1. CaMgS2 (P4/mmm), +3.6% biaxial strain in the (001) plane, other dimensions held: PBEsol calculated smallest direct gap 1.978 eV
2. tetragonal ordered Sn₀.₇₅Ge₀.₂₅O₂ (P4̄m2), +2% biaxial strain in the (110) plane: GW (G₀W₀@r2SCAN) calculated smallest direct gap 3.321 eV
3. orthorhombic SrZn₂O₃ (Immm), -1.5% biaxial strain in the (001) plane: vdW-DF2 calculated smallest direct gap 1.765 eV
4. monoclinic LaCN₂Br (P2₁/m): r2SCAN50 calculated smallest direct gap 7.492 eV
5. cubic ordered Ba₀.₂₅Sr₀.₇₅O (Pm3̄m), +2% biaxial strain in the (001) plane, other dimensions held: HSE06 calculated smallest direct gap 3.885 eV, E_strained − E_unstrained 8.814 meV per atom, mean in-plane stress σ∥ (positive = tensile) 3.651 GPa
6. monoclinic NaIn₂GaI₄ (P2/m): TPSSh calculated smallest direct gap 1.945 eV
7. orthorhombic AgMgCuS₂ (Pccm), at 1.5 GPa: PBEsol calculated smallest direct gap 1.918 eV
8. tetragonal Ba₄Hf₃O₁₀ (I4/mmm), at 4 GPa: HSE06 calculated smallest direct gap 5.311 eV